Relaxed structures from a DFT study of C on Si's site near the interface of SiO2 on the polar faces of 4H-SiC

They can include metastable forms and reference structures, such as a clean host or a free molecule. Learned potentials proposed many of the starting structures, and made any amorphous part.

A periodic cell (C92H8O63Si119, charge -2), relaxed in r2SCAN:
282
Lattice="11.0972 0 0 -0.4268 11.089 0 -0.8096 0.6209 25.9901" pbc="T T T"
C 4.046 4.619 0.523
Si 6.949 10.38 0.533
C 7.896 1.125 0.649
C 3.149 7.636 0.648
C 0.948 5.312 0.749
C 6.135 6.884 0.702
C 8.296 8.996 0.701
C 5.191 9.827 0.748
C 10.803 0.112 0.767
C 4.859 1.666 0.79
C 1.849 2.394 0.797
C 9.98 3.066 0.783
C 6.991 3.905 0.826
C 9.153 6.074 0.832
C 0.161 8.3 0.829
C 2.28 10.574 0.778
Si 2.741 5.852 1.163
Si 3.599 2.89 1.28
Si 5.707 5.145 1.308
Si 4.86 8.115 1.348
Si 1.419 0.667 1.385
Si 6.521 2.18 1.387
Si 0.569 3.584 1.393
Si 8.699 4.322 1.401
Si -0.253 6.597 1.446
Si 7.828 7.348 1.367
Si 1.873 8.838 1.354
Si 9.938 9.503 1.397
Si 3.995 11.081 1.411
Si 9.561 1.361 1.466
C 2.722 5.85 3.141
C 3.571 2.919 3.225
C 5.696 5.123 3.221
C 4.851 8.08 3.239
C 1.431 0.676 3.279
C 9.556 1.393 3.32
C 6.567 2.159 3.281
C 0.582 3.619 3.282
C 8.705 4.365 3.284
C -0.253 6.58 3.306
C 7.843 7.327 3.257
C 1.876 8.814 3.254
C 9.969 9.532 3.283
C 6.99 10.313 3.27
C 3.997 11.037 3.294
Si 2.304 4.137 3.843
Si 4.421 6.354 3.833
Si 6.571 8.62 3.834
Si 6.166 0.409 3.864
Si 3.153 1.187 3.876
Si 0.164 1.898 3.915
Si 8.263 2.634 3.898
Si 5.277 3.39 3.859
Si 10.411 4.852 3.9
Si 7.407 5.607 3.863
Si 1.469 7.082 3.854
Si 9.546 7.818 3.894
Si 3.582 9.315 3.881
Si 0.583 10.035 3.888
Si 8.648 10.749 3.883
C 6.134 0.432 5.79
C 3.152 1.181 5.79
C 0.171 1.906 5.807
C 8.274 2.638 5.794
C 5.285 3.391 5.773
C 2.308 4.14 5.766
C 10.415 4.859 5.79
C 7.416 5.6 5.769
C 4.425 6.349 5.752
C 1.466 7.082 5.765
C 9.558 7.816 5.79
C 6.561 8.559 5.768
C 3.583 9.307 5.789
C 0.599 10.037 5.796
C 8.71 10.767 5.801
Si 1.453 0.677 6.41
Si 9.554 1.397 6.395
Si 6.558 2.142 6.388
Si 3.584 2.903 6.395
Si 0.61 3.636 6.39
Si 8.701 4.365 6.382
Si 5.703 5.118 6.371
Si 2.735 5.854 6.394
Si -0.243 6.588 6.379
Si 7.835 7.335 6.373
Si 4.865 8.072 6.383
Si 1.885 8.806 6.398
Si 9.984 9.545 6.404
Si 6.99 10.286 6.386
Si 4.013 11.036 6.401
C 1.457 0.678 8.315
C 9.558 1.401 8.282
C 6.564 2.138 8.286
C 3.593 2.895 8.309
C 0.622 3.635 8.282
C 8.712 4.366 8.274
C 5.708 5.121 8.268
C 2.74 5.852 8.305
C -0.231 6.59 8.268
C 7.846 7.338 8.262
C 4.866 8.071 8.292
C 1.887 8.804 8.302
C 9.994 9.541 8.305
C 6.997 10.287 8.305
C 4.012 11.028 8.313
Si 9.145 6.122 8.843
Si 7.856 0.924 8.925
Si 4.865 1.66 8.949
Si 1.89 2.408 8.937
Si 10.019 3.113 8.867
Si 6.975 3.867 8.854
Si 4.015 4.618 8.93
Si 1.034 5.354 8.922
Si 6.147 6.841 8.901
Si 3.171 7.575 8.931
Si 0.18 8.309 8.915
Si 8.279 9.054 8.912
Si 5.293 9.793 8.93
Si 2.312 10.53 8.928
Si -0.685 11.273 8.922
C 10.038 3.102 10.737
C 6.973 3.858 10.714
C 9.151 6.125 10.701
C 7.866 0.93 10.848
C 4.025 4.618 10.848
C 1.039 5.349 10.843
C 6.155 6.838 10.807
C 3.18 7.575 10.846
C 0.182 8.301 10.817
C 8.287 9.05 10.818
C 5.299 9.792 10.844
C 2.313 10.53 10.826
C -0.681 11.28 10.824
C 4.867 1.659 10.89
C 1.895 2.416 10.855
Si 8.721 4.361 11.124
Si 1.46 0.68 11.427
Si 5.76 5.102 11.405
Si -0.268 6.568 11.417
Si 7.872 7.306 11.405
Si 1.886 8.806 11.439
Si 10.003 9.548 11.416
Si 9.575 1.431 11.47
Si 6.594 2.171 11.466
Si 3.589 2.909 11.516
Si 0.592 3.628 11.474
Si 2.752 5.852 11.471
Si 4.892 8.069 11.474
Si 7.013 10.283 11.45
Si 4.011 11.005 11.489
C 8.732 4.344 12.852
C 1.472 0.679 13.29
C 5.808 5.09 13.29
C -0.29 6.539 13.327
C 7.895 7.276 13.31
C 1.875 8.803 13.323
C 10.012 9.562 13.294
C 7.022 10.28 13.34
C 6.613 2.182 13.409
C 0.558 3.632 13.437
C 2.775 5.866 13.384
C 4.917 8.061 13.421
C 4.017 10.986 13.415
C 9.58 1.457 13.464
C 3.576 2.928 13.492
Si 7.629 5.445 13.822
Si 8.349 2.884 13.909
Si 10.188 4.799 13.878
Si 4.546 6.309 13.937
Si 1.416 7.079 13.923
Si 9.591 7.818 13.872
Si 0.614 10.049 13.913
Si 6.172 0.424 13.966
Si 3.162 1.149 13.978
Si 0.227 1.878 14.013
Si 5.344 3.423 13.982
Si 6.658 8.532 13.983
Si 3.561 9.222 14.044
Si 8.725 10.78 13.954
Si 2.24 4.203 14.066
C 8.711 4.415 15.177
H 1.261 7.155 15.372
O 9.535 7.944 15.508
O 2.966 1.009 15.609
O 5.53 3.659 15.61
O 4.778 6.186 15.572
O 6.984 8.569 15.622
O 0.668 10.21 15.567
O 8.732 10.519 15.59
O 5.68 11.454 15.581
O 0.456 1.666 15.677
O 1.982 4.499 15.686
O 3.363 8.94 15.668
Si 8.483 9.007 16.155
Si 1.546 0.539 16.252
H 8.69 4.459 16.263
Si 5.189 4.941 16.536
H 10.436 1.82 17.004
Si 6.207 0.765 17.124
Si 2.397 5.146 17.121
O 2.459 6.766 17.131
Si 3.157 8.237 17.125
O 7.468 1.759 17.301
O 3.88 4.577 17.416
O 4.877 1.611 17.53
O 6.268 5.326 17.67
O 8.752 8.955 17.724
O 4.624 8.132 17.787
O 10.061 1.591 17.867
O 5.978 10.448 17.932
O 1.27 11.498 17.853
O 2.253 9.15 18.103
Si 8.641 2.146 18.343
O 1.499 4.592 18.345
O 8.696 3.767 18.521
O 8.944 6.468 18.723
Si 5.577 9.064 18.692
Si 4.542 2.259 18.982
Si 8.415 7.986 18.972
Si 1.579 10.332 18.972
O 6.809 8.11 19.114
O 2.977 2.578 19.215
Si 5.872 5.06 19.266
O 5.456 3.509 19.373
Si 8.692 5.058 19.507
O 0.177 9.886 19.603
O 8.27 1.371 19.712
Si 1.871 3.671 19.651
H 4.829 5.96 19.747
O 5.065 1.078 19.924
O 4.802 9.474 20.044
O 7.216 5.228 20.149
O 0.504 2.964 20.164
O 2.55 10.725 20.242
O 9.119 8.566 20.287
Si 4.146 10.825 20.623
O 9.789 4.821 20.659
Si -0.866 9.614 20.806
O 2.445 4.566 20.888
Si 8.81 1.045 21.193
O 9.508 10.986 21.232
Si -0.523 3.548 21.301
O 9.512 2.411 21.71
O 1.091 6.586 21.808
O -0.098 8.948 22.049
O 7.082 11.475 21.984
O 4.864 11.048 22.096
C 6.268 0.922 22.162
Si 1.687 5.13 22.225
O 6.077 2.081 22.337
O 0.415 4.122 22.497
Si 0.249 7.563 22.792
O 9.967 6.804 23.207
O 2.584 5.319 23.535
O 8.845 4.492 24.065
O 1.176 7.836 24.079
O 6.595 8.329 24.197
O 9.652 2.018 24.324
O 4.308 3.578 24.328
O 5.059 6.005 24.32
O 3.904 8.218 24.26
O 2.275 10.123 24.315
O 8.73 10.341 24.265
O -0.034 11.287 24.34
O 2.544 1.69 24.437
Si 9.56 5.905 24.491
Si 3.761 5.026 24.641
Si 4.245 1.955 24.76
Si 5.284 7.541 24.813
Si 2.423 8.589 24.795
Si 7.342 9.665 24.838
O 6.242 10.84 24.826
Si 1.477 11.395 24.911
Si 9.589 11.622 24.885
Si 8.738 3.171 25.032
O 7.304 2.382 25.286
O -0.13 5.695 25.305
O 8.491 6.775 25.357
H 1.004 3.016 25.689
H 6.208 4.474 25.724
H -0.677 8.886 25.722
H 4.118 10.445 25.671

A periodic cell (C92H8O63Si119, charge -1, net moment 1 μB), relaxed in r2SCAN:
282
Lattice="11.0972 0 0 -0.4268 11.089 0 -0.8096 0.6209 25.9901" pbc="T T T"
C 4.103 4.617 0.471
C 4.994 1.611 0.603
C 3.2 7.607 0.615
C 7.992 1.09 0.685
C 1.922 2.37 0.735
C 1 5.294 0.718
C 6.2 6.867 0.672
C 8.391 8.948 0.726
C 5.257 9.788 0.741
Si 7.051 10.32 0.713
C 2.349 10.561 0.731
C 10.879 0.091 0.751
C 10.053 3.047 0.775
C 7.06 3.893 0.785
C 9.212 6.048 0.822
C 0.23 8.278 0.804
Si 2.786 5.837 1.144
Si 3.673 2.877 1.19
Si 5.774 5.134 1.276
Si 4.909 8.078 1.324
Si 1.934 8.812 1.327
Si 1.483 0.648 1.357
Si 6.633 2.169 1.351
Si 0.638 3.568 1.367
Si 8.77 4.304 1.39
Si -0.194 6.578 1.429
Si 7.896 7.312 1.367
Si 10.022 9.478 1.393
Si 4.064 11.035 1.353
Si 9.652 1.347 1.468
C 3.649 2.887 3.136
C 2.776 5.832 3.11
C 1.493 0.661 3.245
C 6.615 2.145 3.233
C 5.75 5.108 3.184
C 7.895 7.307 3.246
C 4.902 8.062 3.209
C 1.932 8.802 3.221
C 7.05 10.301 3.177
C 4.058 11.034 3.232
C 9.62 1.377 3.311
C 0.645 3.6 3.25
C 8.759 4.347 3.264
C -0.2 6.564 3.285
C 10.031 9.516 3.269
Si 6.221 0.396 3.828
Si 3.211 1.171 3.839
Si 5.334 3.378 3.826
Si 2.367 4.115 3.8
Si 7.459 5.59 3.85
Si 4.473 6.338 3.81
Si 1.521 7.066 3.834
Si 6.622 8.602 3.806
Si 3.636 9.303 3.848
Si 0.225 1.882 3.9
Si 8.319 2.619 3.877
Si 10.468 4.835 3.881
Si 9.6 7.801 3.883
Si 0.64 10.021 3.872
Si 8.708 10.733 3.862
C 6.181 0.416 5.748
C 5.327 3.378 5.736
C 2.36 4.12 5.723
C 7.457 5.587 5.747
C 4.469 6.338 5.723
C 1.51 7.069 5.74
C 6.604 8.556 5.734
C 3.199 1.17 5.751
C 0.216 1.891 5.784
C 8.313 2.624 5.765
C 10.46 4.844 5.766
C 9.6 7.802 5.771
C 3.625 9.3 5.753
C 0.642 10.026 5.772
C 8.744 10.751 5.771
Si 1.497 0.665 6.393
Si 9.593 1.385 6.375
Si 6.598 2.129 6.365
Si 3.628 2.888 6.375
Si 0.655 3.622 6.369
Si 8.741 4.353 6.365
Si 5.743 5.106 6.353
Si 2.778 5.84 6.371
Si -0.202 6.575 6.364
Si 7.874 7.325 6.355
Si 4.904 8.064 6.36
Si 1.926 8.796 6.38
Si 10.023 9.532 6.388
Si 7.029 10.274 6.376
Si 4.056 11.025 6.377
C 5.735 5.111 8.245
C -0.203 6.58 8.248
C 7.871 7.331 8.24
C 1.488 0.67 8.292
C 9.586 1.391 8.257
C 6.59 2.128 8.26
C 3.622 2.885 8.284
C 0.654 3.626 8.257
C 8.74 4.356 8.251
C 2.768 5.84 8.279
C 4.894 8.063 8.267
C 1.917 8.796 8.28
C 10.021 9.534 8.283
C 7.023 10.279 8.285
C 4.042 11.02 8.287
Si 10.046 3.105 8.849
Si 7 3.858 8.837
Si 9.17 6.114 8.827
Si 7.881 0.917 8.911
Si 4.891 1.651 8.936
Si 1.918 2.4 8.922
Si 4.041 4.608 8.915
Si 1.06 5.345 8.907
Si 6.171 6.833 8.887
Si 3.196 7.566 8.914
Si 0.206 8.301 8.9
Si 8.304 9.047 8.899
Si 5.317 9.785 8.918
Si 2.34 10.523 8.914
Si -0.657 11.265 8.905
C 10.052 3.097 10.717
C 6.985 3.852 10.695
C 9.163 6.121 10.682
C 7.878 0.925 10.831
C 1.909 2.41 10.836
C 4.039 4.611 10.83
C 1.052 5.343 10.825
C 6.166 6.833 10.793
C 3.193 7.57 10.828
C 0.196 8.297 10.799
C 8.297 9.047 10.802
C 5.309 9.787 10.832
C 2.328 10.526 10.811
C -0.667 11.275 10.805
C 4.88 1.652 10.875
Si 8.733 4.356 11.111
Si 1.471 0.677 11.418
Si 5.77 5.097 11.397
Si -0.257 6.563 11.403
Si 7.882 7.302 11.395
Si 1.898 8.802 11.429
Si 10.014 9.544 11.403
Si 7.021 10.281 11.444
Si 9.586 1.427 11.456
Si 6.605 2.167 11.457
Si 3.6 2.903 11.506
Si 0.603 3.622 11.46
Si 2.763 5.845 11.458
Si 4.899 8.065 11.47
Si 4.021 11 11.488
C 8.733 4.342 12.838
C 1.467 0.68 13.28
C 5.808 5.088 13.283
C -0.291 6.537 13.312
C 7.894 7.275 13.298
C 1.873 8.801 13.311
C 10.01 9.56 13.279
C 7.015 10.282 13.337
C 9.576 1.454 13.442
C 6.612 2.182 13.399
C 0.557 3.626 13.42
C 2.775 5.862 13.367
C 4.908 8.062 13.424
C 4.012 10.984 13.42
C 3.575 2.926 13.48
Si 7.63 5.442 13.812
Si 8.35 2.882 13.895
Si 10.19 4.795 13.865
Si 4.542 6.306 13.933
Si 1.415 7.076 13.907
Si 9.589 7.818 13.864
Si 0.609 10.049 13.902
Si 8.722 10.779 13.944
Si 6.165 0.43 13.974
Si 3.151 1.151 13.978
Si 0.214 1.876 14.01
Si 5.34 3.422 13.977
Si 6.653 8.531 13.975
Si 2.234 4.202 14.053
Si 3.545 9.221 14.064
C 8.714 4.409 15.164
H 1.258 7.15 15.354
O 9.525 7.949 15.499
O 6.075 0.417 15.593
O 2.93 1.028 15.609
O 5.5 3.652 15.61
O 4.755 6.182 15.569
O 6.971 8.57 15.612
O 0.653 10.215 15.553
O 8.725 10.52 15.579
O 0.398 1.661 15.677
O 1.955 4.506 15.667
O 3.305 8.954 15.693
Si 8.469 9.009 16.147
Si 1.504 0.551 16.242
H 8.694 4.446 16.251
Si 5.146 4.933 16.536
Si 6.139 0.786 17.149
Si 2.346 5.152 17.111
O 2.393 6.77 17.133
H 10.31 1.711 17.22
Si 3.021 8.273 17.161
O 7.388 1.784 17.369
O 3.829 4.581 17.411
O 4.801 1.6 17.597
O 6.218 5.319 17.678
O 8.715 8.959 17.718
O 1.614 0.432 17.847
O 4.465 8.204 17.875
O 5.906 10.464 17.94
O 9.92 1.496 18.077
O 2.02 9.129 18.117
O 1.433 4.592 18.325
Si 8.507 2.143 18.479
O 8.64 3.768 18.587
O 8.869 6.488 18.748
Si 5.496 9.101 18.726
Si 4.463 2.275 19.037
Si 8.341 8.01 18.971
Si 1.43 10.368 18.996
O 6.731 8.123 19.083
O 2.893 2.596 19.251
Si 5.799 5.085 19.27
O 5.363 3.542 19.412
Si 8.616 5.084 19.54
Si 1.788 3.701 19.652
H 4.761 6.003 19.728
O 0.008 10.122 19.721
O 8.001 1.459 19.86
O 4.969 1.145 20.049
O 4.805 9.54 20.115
O 0.424 3.012 20.199
O 7.134 5.248 20.173
O 2.48 10.709 20.213
O 9.028 8.612 20.286
O 9.709 4.874 20.703
Si 4.054 10.851 20.67
O 2.369 4.628 20.871
Si 10.021 9.743 20.872
Si -0.609 3.592 21.332
Si 8.489 1.167 21.375
O 9.102 10.989 21.37
O 9.409 2.472 21.754
O 1.029 6.679 21.775
O -0.253 9.043 22.087
Si 1.616 5.219 22.192
O 4.6 11.017 22.216
O 7.185 0.899 22.355
O 0.361 4.198 22.508
C 5.779 1.045 22.559
Si 0.178 7.647 22.765
O 9.938 6.826 23.203
O 2.556 5.42 23.494
O 5.425 1.516 23.764
O 1.143 7.882 24.046
O 8.856 4.482 24.073
O 4.246 3.671 24.191
O 3.928 8.166 24.239
O 6.639 8.363 24.183
O 2.771 1.53 24.296
O 9.74 2.03 24.323
O 5.114 6.013 24.273
O 2.349 10.077 24.285
O 8.772 10.358 24.279
O 0.044 11.336 24.303
Si 9.577 5.903 24.474
Si 3.749 5.14 24.575
Si 4.228 2.151 24.68
Si 5.344 7.551 24.784
Si 2.443 8.539 24.759
Si 7.39 9.677 24.875
Si 1.548 11.33 24.874
Si 9.653 11.626 24.87
Si 8.805 3.157 25.036
O 6.286 10.824 24.967
O 7.396 2.325 25.312
O -0.102 5.694 25.277
O 8.508 6.763 25.351
H 1.016 3.001 25.63
H 6.288 4.49 25.683
H -0.625 8.864 25.698
H 4.246 10.376 25.654

A periodic cell (C92H8O63Si119, charge +3, net moment 1 μB), relaxed in r2SCAN:
282
Lattice="11.0972 0 0 -0.4268 11.089 0 -0.8096 0.6209 25.9901" pbc="T T T"
C 4.124 4.637 0.456
C 5.018 1.633 0.618
C 3.2 7.634 0.61
C 8.006 1.067 0.74
C 1.937 2.405 0.727
C 0.998 5.323 0.694
C 6.202 6.887 0.667
C 8.313 9.077 0.668
C 2.371 10.594 0.732
C 10.905 0.147 0.752
C 10.049 3.082 0.782
C 7.081 3.914 0.77
C 9.215 6.107 0.784
C 0.221 8.322 0.775
C 5.348 9.827 0.754
Si 2.794 5.861 1.131
Si 3.683 2.915 1.192
Si 5.782 5.153 1.271
Si 7.886 7.358 1.329
Si 4.909 8.097 1.307
Si 1.937 8.843 1.318
Si 7.065 10.349 1.272
Si 4.082 11.055 1.346
Si 1.512 0.69 1.365
Si 6.65 2.207 1.358
Si 0.648 3.602 1.363
Si 8.777 4.355 1.381
Si -0.188 6.619 1.412
Si 10.028 9.536 1.357
Si 9.682 1.393 1.489
C 3.663 2.911 3.132
C 2.784 5.854 3.098
C 1.507 0.69 3.245
C 6.631 2.173 3.234
C 0.655 3.627 3.243
C 5.762 5.134 3.175
C 7.907 7.348 3.212
C 4.909 8.09 3.195
C 1.938 8.827 3.21
C 10.032 9.545 3.239
C 7.065 10.333 3.182
C 4.074 11.053 3.224
C 9.636 1.409 3.322
C 8.77 4.383 3.252
C -0.191 6.594 3.265
Si 3.221 1.198 3.841
Si 5.341 3.411 3.83
Si 2.376 4.141 3.8
Si 7.468 5.621 3.84
Si 4.477 6.36 3.804
Si 1.53 7.092 3.828
Si 6.617 8.592 3.825
Si 3.637 9.325 3.85
Si 6.201 0.451 3.856
Si 0.245 1.917 3.909
Si 8.333 2.659 3.884
Si 10.479 4.867 3.877
Si 9.611 7.829 3.873
Si 0.652 10.048 3.865
Si 8.757 10.774 3.889
C 6.196 0.433 5.748
C 3.213 1.188 5.748
C 5.339 3.398 5.732
C 2.372 4.138 5.719
C 7.467 5.615 5.734
C 4.479 6.359 5.714
C 1.52 7.088 5.73
C 6.614 8.582 5.726
C 3.634 9.32 5.747
C 0.228 1.913 5.786
C 8.324 2.649 5.764
C 10.47 4.866 5.758
C 9.609 7.824 5.757
C 0.647 10.045 5.762
C 8.749 10.771 5.771
Si 1.51 0.682 6.397
Si 9.606 1.411 6.383
Si 6.612 2.152 6.374
Si 3.64 2.906 6.381
Si 0.667 3.643 6.374
Si 8.754 4.378 6.366
Si 5.755 5.126 6.354
Si 2.789 5.856 6.372
Si -0.189 6.594 6.363
Si 7.891 7.342 6.358
Si 4.909 8.08 6.366
Si 1.934 8.811 6.381
Si 10.037 9.546 6.394
Si 7.041 10.291 6.393
Si 4.064 11.039 6.386
C 8.745 4.375 8.246
C 5.742 5.128 8.242
C -0.196 6.599 8.242
C 7.877 7.349 8.236
C 1.496 0.685 8.289
C 9.591 1.407 8.258
C 6.596 2.142 8.259
C 3.631 2.901 8.283
C 0.66 3.645 8.257
C 2.776 5.858 8.274
C 4.902 8.08 8.265
C 1.923 8.812 8.275
C 10.026 9.552 8.28
C 7.028 10.295 8.287
C 4.051 11.036 8.286
Si 7.008 3.869 8.845
Si 9.181 6.128 8.831
Si 7.89 0.928 8.925
Si 4.9 1.662 8.949
Si 1.929 2.413 8.929
Si 10.055 3.12 8.857
Si 4.051 4.62 8.925
Si 1.073 5.362 8.915
Si 6.181 6.843 8.897
Si 3.207 7.577 8.923
Si 0.217 8.314 8.907
Si 8.313 9.059 8.912
Si 5.325 9.795 8.934
Si 2.352 10.534 8.922
Si -0.645 11.278 8.914
C 10.056 3.106 10.72
C 6.985 3.86 10.697
C 9.167 6.135 10.68
C 7.88 0.934 10.834
C 1.914 2.426 10.83
C 4.043 4.623 10.833
C 1.059 5.361 10.822
C 6.17 6.842 10.795
C 3.198 7.581 10.829
C 0.198 8.312 10.797
C 8.296 9.06 10.806
C 5.312 9.796 10.841
C 2.335 10.538 10.81
C -0.664 11.289 10.803
C 4.885 1.662 10.879
Si 8.725 4.378 11.12
Si 1.472 0.696 11.424
Si 5.769 5.11 11.418
Si -0.259 6.58 11.418
Si 7.88 7.317 11.411
Si 1.896 8.818 11.441
Si 10.008 9.561 11.418
Si 9.581 1.44 11.477
Si 6.605 2.178 11.48
Si 3.601 2.917 11.525
Si 0.603 3.644 11.47
Si 2.766 5.862 11.48
Si 4.899 8.074 11.493
Si 7.016 10.298 11.474
Si 4.021 11.015 11.514
C 8.744 4.338 12.843
C 1.474 0.691 13.269
C 5.82 5.082 13.297
C -0.287 6.543 13.315
C 7.902 7.274 13.3
C 1.875 8.807 13.311
C 10.009 9.565 13.281
C 9.576 1.454 13.438
C 6.619 2.18 13.411
C 0.563 3.64 13.398
C 2.786 5.868 13.384
C 4.916 8.055 13.431
C 7.013 10.288 13.363
C 4.015 10.987 13.44
C 3.582 2.927 13.48
Si 7.635 5.446 13.836
Si 8.352 2.889 13.918
Si 10.192 4.805 13.88
Si 1.413 7.087 13.926
Si 9.59 7.828 13.884
Si 0.604 10.065 13.901
Si 6.158 0.441 14.031
Si 3.146 1.159 14.008
Si 0.209 1.898 14.001
Si 5.343 3.417 14.003
Si 4.554 6.302 13.978
Si 6.652 8.532 13.995
Si 8.721 10.783 13.981
Si 2.235 4.202 14.062
Si 3.546 9.221 14.076
C 8.717 4.417 15.176
H 1.236 7.166 15.368
O 9.522 7.95 15.511
O 0.623 10.25 15.532
O 6.032 0.478 15.648
O 2.908 1.043 15.633
O 0.389 1.721 15.634
O 5.505 3.608 15.632
O 4.807 6.146 15.603
O 6.964 8.547 15.621
O 8.712 10.503 15.606
O 1.956 4.471 15.664
O 3.321 8.919 15.684
Si 1.438 0.6 16.219
Si 8.455 8.992 16.182
H 8.704 4.449 16.263
Si 5.161 4.881 16.582
Si 2.358 5.107 17.11
O 2.404 6.717 17.09
Si 2.954 8.242 17.137
Si 6.188 0.677 17.241
O 3.831 4.53 17.426
O 7.434 1.678 17.469
O 6.228 5.195 17.747
O 1.465 0.454 17.819
O 8.677 8.893 17.752
O 4.866 1.315 17.941
O 1.804 9.065 17.927
O 6.05 10.3 17.871
O 4.332 8.238 17.968
O 9.888 1.357 18.283
O 1.445 4.558 18.326
H -0.394 1.734 18.628
Si 8.493 2.086 18.606
O 8.683 3.699 18.663
Si 5.494 9.043 18.73
O 8.856 6.427 18.776
Si 1.262 10.286 18.839
Si 8.284 7.931 18.99
O 6.667 7.992 19.087
Si 4.473 2.125 19.299
O 2.913 2.552 19.272
Si 5.808 4.952 19.342
O 5.417 3.394 19.525
Si 1.845 3.688 19.643
Si 8.624 5.037 19.587
O -0.131 10.046 19.621
H 4.747 5.85 19.785
O 7.892 1.489 20.028
O 2.365 10.585 19.977
O 4.888 9.644 20.103
O 0.462 3.001 20.178
O 7.147 5.163 20.234
O 8.919 8.553 20.333
O 4.711 1.126 20.56
O 9.736 4.862 20.747
Si 3.806 10.68 20.687
Si 9.973 9.661 20.833
O 2.422 4.617 20.862
Si -0.526 3.61 21.334
Si 8.635 1.179 21.412
O 9.096 10.928 21.401
O 9.559 2.438 21.787
O 1.084 6.676 21.77
O -0.247 9.017 22.04
Si 1.683 5.221 22.174
O 3.86 10.184 22.252
O 0.437 4.198 22.515
O 7.355 1.118 22.571
Si 0.201 7.633 22.729
O 9.955 6.813 23.166
C 6.522 0.841 23.509
O 2.621 5.414 23.484
O 5.47 1.552 23.664
O 1.131 7.894 24.039
O 8.806 4.51 24.101
O 4.348 3.677 24.201
O 6.607 8.455 24.227
O 2.856 1.518 24.278
O 9.781 2.101 24.329
O 5.179 6.02 24.275
O 3.92 8.138 24.255
O 2.368 10.086 24.333
O 8.748 10.482 24.304
O 6.223 10.908 24.268
O 0.076 11.385 24.3
Si 9.574 5.927 24.446
Si 3.804 5.15 24.557
Si 4.253 2.185 24.727
Si 2.434 8.534 24.745
Si 5.339 7.556 24.787
Si 7.375 9.773 24.815
Si 10.134 0.62 24.884
Si 1.579 11.352 24.875
Si 8.817 3.187 25.053
O 7.451 2.197 25.328
O -0.115 5.705 25.269
O 8.526 6.83 25.322
H 1.031 3.038 25.621
H 4.484 10.45 25.65
H 6.307 4.52 25.666
H -0.608 8.891 25.669
